transition-state theory on rev-vdW-DF2//r²SCAN+rVV10 (no better than guessing on published processes) run on clean W(110) vs. a-Si₃N₄, σ(NH₂) = 4.3 nm⁻², σ(NH) = 4.3 nm⁻², initial uptake of tetrakis(dimethylamido)molybdenum after the inhibitor aniline (100 Pa; a full layer wherever it stays), precursor partial pressure 10 Pa (remark: this method missed its lab check on sticking probabilities; first steps on ideal surfaces, not a film's selectivity; one patch of a glass that a learned potential made; the reference surface relaxed to a lower form; the slab has a lower form; this approach missed its lab check on selectivity; uptake on W(110) may be too high) finished: log10 of the relative uptake rate on W(110) versus Si₃N₄ at 150 °C = -0.3, log10 of the relative uptake rate on W(110) versus Si₃N₄ at 250 °C = -0.8, log10 of the relative uptake rate on W(110) versus Si₃N₄ at 350 °C = -1.2